Calculated properties

With r²SCAN, we obtain for Ti₃Si₂Ge₄ (C2) a mean distance from Si to its 10 nearest neighbours of 2.729 Å and a mean distance from Ge to its 10 nearest neighbours of 2.737 Å.